First-principles data

At the rev-vdW-DF2 level, the reaction Al(CH3)3* → Al(CH3)2* + CH3* on Al/Sc-terminated Al3Sc(111) precovered with 2.5 (MeCp) per nm² (2.03 nm² cell) (remark: this method missed its lab check on clean surfaces' barriers; the surface itself rearranges; the layer rearranges into a higher form than its reference, and a lower one may exist; may include a further rebuilding of the surface) shows an intrinsic activation energy of the surface step, from the adsorbed reactant of 0.47 eV and an Ea,rev (from separately adsorbed products) of 0.52 eV.
At the r2SCAN+rVV10//rev-vdW-DF2 level, SiCl₂OC(CH₃)(CHC(CH₃)(O))* → acac* + SiCl₂* over ScSi(010), Sc/Si termination, axes c < a < b (acac: acetylacetonate) (remark: the same calculation in rev-vdW-DF2 missed its lab check; the barrier may be too low, as DFT didn't follow the whole path) shows an intrinsic activation energy of the surface step, from the adsorbed reactant of 1.00 eV.
At the r2SCAN+rVV10//rev-vdW-DF2 level, the reaction MoH2(EtCp)2* → MoH2(cyclo[C(CHCH3)CHCHCHCH])(EtCp)* + H* on Mo(110) precovered with 9.1 H per nm² (1.75 nm² cell) (remark: the same calculation in rev-vdW-DF2 missed its lab check on clean surfaces' barriers; an adsorbate's ring lies on the surface, and has nearly left its metal) shows an intrinsic activation energy of the surface step, from the adsorbed reactant of 0.65 eV.
According to RPBE//rev-vdW-DF2, the elementary step cyclo[CCCHCHCH]_ads → CHCHCCCH_ads at the Co/Si-terminated CoSi₂(110) surface (remark: the surface itself rearranges; the barrier may be far too high, as the path may not begin at the reactant's lowest pose) has an intrinsic activation energy of the surface step, from the adsorbed reactant of 2.04 eV.
According to RPBE//rev-vdW-DF2, Ir(acac)(CO)₂* → Ir(CH₃C(O)CC(CH₃)O)(CO)₂* + H* on Ir(211) with 6.6 preadsorbed CH₃ per nm² (1.82 nm² cell, acac: acetylacetonate) (remark: the reactant is unbound in this method, so this means little; the top lies below the separated reactants or products) has an intrinsic activation energy of the surface step, from the adsorbed reactant of -0.22 eV.
At the rev-vdW-DF2 level, the reaction Al(Me-amd)(CH₃)* → Al(CH₃)* + Me-amd* on Al-terminated Ni₂Al₃(101̄1) (Me-amd: N,N'-dimethylacetamidinate) (remark: this method missed its lab check) shows an intrinsic activation energy of the surface step, from the adsorbed reactant of 0.79 eV.
According to rev-vdW-DF2, H loss from adsorbed Si₃H₈ to give SiH₃SiH₂SiH₂* and H* on the Co/Si termination of CoSi(100) after preadsorption of 3.4 CO/nm² (1.17 nm² cell) (remark: this method missed its lab check on clean surfaces' barriers; it may split as it lands) has an intrinsic activation energy of the surface step, from the adsorbed reactant of 0.17 eV.
At the rev-vdW-DF2 level, the reaction Rh(EtCp)(cod)* → Rh(cyclo[CCH2CH2CHCHCH2CH2CH])(EtCp)* + H* on Rh(211) (cod: 1,5-cyclooctadiene) (remark: this method missed its lab check; an adsorbate's ring lies on the surface, and has nearly left its metal) shows an intrinsic activation energy of the surface step, from the adsorbed reactant of 0.47 eV.
At the rev-vdW-DF2 level, the reaction Pt(CH3)2(CO)2* → Pt(CH2)(CH3)(CO)2* + H* on Si-terminated PtSi(011) (axes b < a < c) precovered with 3.8 N(CH3)2 per nm² (1.58 nm² cell) (remark: this method missed its lab check on clean surfaces' barriers) shows an intrinsic activation energy of the surface step, from the adsorbed reactant of 1.32 eV, a TS energy vs. gas-phase reactant of 0.59 eV and a coverage-induced shift of the transition-state energy from its clean-surface value, both relative to the gas phase of 1.27 eV.
According to optB88-vdW//rev-vdW-DF2, the elementary step CHCHCCHCH* + * → CHCHCCHC* + H* on NiAl(100) with Al termination (remark: the same calculation in rev-vdW-DF2 missed its lab check) has an intrinsic activation energy of the surface step, from the adsorbed reactant of 2.13 eV.
According to RPBE//rev-vdW-DF2, the decomposition of SiBr₂CH₃* into SiBrCH₃* and Br* over Si/Ti-terminated TiSi₂(131) in the C54 phase (lattice constants ordered a < b < c) has an intrinsic activation energy of the surface step, from the adsorbed reactant of 0.04 eV.
At the rev-vdW-DF2 level, AlClI* → AlCl* + I* on Al/Cu-terminated η2-CuAl(001) (axes b < c < a) (remark: this method missed its lab check) shows an intrinsic activation energy of the surface step, from the adsorbed reactant of 0.25 eV.
At the RPBE//rev-vdW-DF2 level, Ru(tmm)(CO)₃* -> Ru(CO)₃* + tmm* on Ru(101̄5) with 8.9 O/nm² precoverage (1.69 nm² cell, tmm: trimethylenemethane) (remark: the layer rearranges into a higher form than its reference, and a lower one may exist; an adsorbed state may be short-lived; the layer has a lower arrangement that the search missed; the search may have missed a lower arrangement of the layer) shows an intrinsic activation energy of the surface step, from the adsorbed reactant of 0.95 eV.
At the rev-vdW-DF2 level, Rh(CH₂CHCH₂)(CO)₂* scission to Rh(CH₂CCH₂)(CO)₂* + H* on Si-terminated RhSi (011) (MnP structure type, axis convention b < a < c) precovered by 20.2 Rh nm⁻² (1.58 nm² cell) (remark: this method missed its lab check on clean surfaces' barriers; an adsorbed state may be short-lived; it may split as it lands; the surface itself rearranges) shows an intrinsic activation energy of the surface step, from the adsorbed reactant of 0.91 eV.
At the RPBE//rev-vdW-DF2 level, SiF₃CH₃(ads) → SiF₂CH₃(ads) + F(ads) on tetragonal MoSi₂(110) (Mo/Si termination) (remark: DFT didn't follow the whole path; the reactant is unbound in this method, so this means little) shows an intrinsic activation energy of the surface step, from the adsorbed reactant of 0.95 eV.
At the RPBE//rev-vdW-DF2 level, adsorbed AlH(CH₃)₂I splitting into adsorbed AlH(CH₃)I and CH₃ on θ-CuAl₂(101) (Al/Cu-terminated) (remark: a bond is so stretched that an adsorbate may be little more than its pieces; the surface itself rearranges; the barrier may be far too high, as the path may not begin at the reactant's lowest pose) shows an intrinsic activation energy of the surface step, from the adsorbed reactant of 0.95 eV.
At the rev-vdW-DF2 level, the splitting of adsorbed SiBrI₂ into adsorbed SiI₂ and one bromine adatom on the silicon-terminated (210) face of HfSi (axis lengths b < c < a) (remark: this method missed its lab check; the saddle is mainly another motion than the bond's breaking; further bonds break past the saddle) shows an intrinsic activation energy of the surface step, from the adsorbed reactant of 0.05 eV.
At the RPBE//rev-vdW-DF2 level, SiF₄* → SiF₃* + F* on a RuSi(110) slab (CsCl type, Ru/Si-terminated) with a preadsorbed F coverage of 12.3 nm⁻² (0.97 nm² cell) (remark: the surface itself rearranges; the layer rearranges into a lower form than its reference; an adsorbed state may be short-lived; the layer has a lower arrangement that the search missed; counts from the reactant's rearranged layer; may include a further rebuilding of the surface; the reactant is unbound in this method, so this means little) shows an intrinsic activation energy of the surface step, from the adsorbed reactant of 2.75 eV.
At the r2SCAN+rVV10//rev-vdW-DF2 level, the reaction AlH3(N(CH3)3)* → AlH3* + N(CH3)3* on Al-terminated Al3Ta(110) precovered with 17.9 Ta per nm² (1.4 nm² cell) (remark: the same calculation in rev-vdW-DF2 missed its lab check on clean surfaces' barriers; a bond is so stretched that an adsorbate may be little more than its pieces; an adsorbed state may be short-lived; it may split as it lands; further bonds break past the saddle) shows an intrinsic activation energy of the surface step, from the adsorbed reactant of 0.89 eV.
According to rev-vdW-DF2, the surface reaction Si₃H₈* → SiH₃SiH₂SiH₂* + H* over NiSi(111) (Ni/Si termination) at an iPr-amd coverage of 1.3 per nm² (1.54 nm² cell, iPr-amd: N,N'-diisopropylacetamidinate) (remark: this method missed its lab check on clean surfaces' barriers; an adsorbed state may be short-lived; only a state on top of the layer, and a chemisorbed one may have been missed; it may split as it lands; getting through the layer probably has a higher barrier) has an intrinsic activation energy of the surface step, from the adsorbed reactant of 0.09 eV.
According to RPBE//rev-vdW-DF2, the elementary step MoO₂Br₂* + * → MoOBr₂* + O* on Mo₅Si₃(110) with Si termination (remark: it probably has a faster way to split) has an intrinsic activation energy of the surface step, from the adsorbed reactant of 0.40 eV and a TS energy vs. gas-phase reactant of -0.56 eV.
According to optB88-vdW//rev-vdW-DF2, the surface reaction SiH₃N(CH₃)₂_ad → SiH₂N(CH₃)₂_ad + H_ad on Si-terminated TaSi₂(101̄2) in the presence of 7.9 coadsorbed Cl per nm² (1.53 nm² cell) (remark: the same calculation in rev-vdW-DF2 missed its lab check on clean surfaces' barriers; the surface itself rearranges; the layer rearranges into a higher form than its reference, and a lower one may exist; an adsorbed state may be short-lived; it may split as it lands; the layer has a lower arrangement that the search missed; may include a further rebuilding of the surface) has an intrinsic activation energy of the surface step, from the adsorbed reactant of 0.14 eV.
According to rev-vdW-DF2, the reaction HfH(cyclo[CCHCHCHCH])Cl* → HfHCl* + cyclo[CCHCHCHCH]* on Hf/N-terminated HfN(100) (remark: this method missed its lab check; DFT didn't follow the whole path) has an intrinsic activation energy of the surface step, from the adsorbed reactant of 2.12 eV.
According to rev-vdW-DF2, *CHCHCHCHCH → *CHCHCHCHC + *H on the Al/Ru-terminated RuAl(110) facet (remark: this method missed its lab check) has an intrinsic activation energy of the surface step, from the adsorbed reactant of 0.11 eV.
At the rev-vdW-DF2 level, NH₂N* dissociation to NH₂* + N* at the (111) surface of platinum (remark: this method missed its lab check) shows an intrinsic activation energy of the surface step, from the adsorbed reactant of 1.07 eV.
According to rev-vdW-DF2, the reaction Zr(CH3)2Cp2* → Zr(CH2)(CH3)Cp2* + H* on Al-terminated D023-ZrAl3(110) (remark: this method missed its lab check; the barrier may be too low, as DFT didn't follow the whole path) has an intrinsic activation energy of the surface step, from the adsorbed reactant of 0.92 eV and a TS energy vs. gas-phase reactant of 0.17 eV.
According to optB88-vdW//rev-vdW-DF2, the reaction Si₂Cl₆* → SiCl₂SiCl₃* + Cl* on Ni-terminated δ-Ni₂Si(100) (b < a < c) with 22.9 Ni per nm² preadsorbed (1.05 nm² cell) (remark: the same calculation in rev-vdW-DF2 missed its lab check on clean surfaces' barriers; the saddle is mainly another motion than the bond's breaking) has an intrinsic activation energy of the surface step, from the adsorbed reactant of 0.05 eV and a TS energy vs. gas-phase reactant of -1.26 eV.